A Zr atom (bonded to 5 O at 2.03 to 2.14 Å; 2.1 Å from the defect's centre; 0.9 Å into the amorphous ZrO2 from the interface) at an O vacancy (charge 0; 1.9 Å into the amorphous ZrO2 from the interface) in a stack of a-ZrO2 on a-Al2O3 was studied in HSE06 (remark: one small model of the interface), where its intrinsic-atomic-orbital (IAO) charge of Zr (ground state) equals 1.37 e.